DFT results

According to HSE06, NiAu₂Zn (P4/mmm) has a calculated VBM–CBM gap of 0.00 eV.
At the r²SCAN level, K₂CaSi₄O₁₀ (P1̄) shows a calculated VBM–CBM gap of 5.08 eV.
At the r²SCAN level, LaMg₄Zn₂ (Cmmm) shows a calculated VBM–CBM gap of 0.00 eV.
At the HSE06 level, NiZrF₆ (Fm3̄m) shows a calculated VBM–CBM gap of 6.62 eV.
At the GW (G0W0@r²SCAN) level, Zr₃GeO₈ (I4̄2m) shows a calculated VBM–CBM gap of 6.15 eV.
At the HSE06 level, SmTbO2Br2 (P4mm) (remark: 4f levels left out) shows a calculated VBM–CBM gap of 5.54 eV.
According to HSE06, Zn₃Ga₂(SeO₃)₆ (P2₁/c) has a calculated VBM–CBM gap of 5.60 eV.
At the HSE06 level, YAuTe₂ (Imm2) shows a calculated VBM–CBM gap of 0.00 eV.
At the r²SCAN level, Mg5PtIn (P4/mmm) shows a calculated VBM–CBM gap of 0.00 eV.
At the r²SCAN level, Cs₂K₃PuO₆ (C2/m) shows a calculated VBM–CBM gap of 2.33 eV.
At the HSE06 level, BaSnF₆ (R3̄) shows a calculated VBM–CBM gap of 7.85 eV.
At the HSE06 level, SrMnOS (Pnma) shows a calculated VBM–CBM gap of 3.62 eV.
According to HSE06, C₁₄H₁₆Ag₂F₆N₆O₈S₂ (C2/m) has a calculated VBM–CBM gap of 2.88 eV.
According to HSE06, Gd3In5O12 (Ia-3d) has a calculated VBM–CBM gap of 3.40 eV.
According to r²SCAN, TiVGaC (P6̄m2) has a calculated VBM–CBM gap of 0.00 eV.
According to HSE06, PbAl₂O₅ (Cmcm) has a calculated VBM–CBM gap of 2.93 eV.